First-principles data

rhombohedral TiHf₂S₃Se₃ (R3, No. 146) by r2SCAN+rVV10 => theoretical density 5.991 g/cm³, average distance from each atom to its closest neighbor 2.510 angstrom, a 6.274 angstrom, c 18.00 angstrom, mean Hf-site bond distance (CN = 6) 2.591 angstrom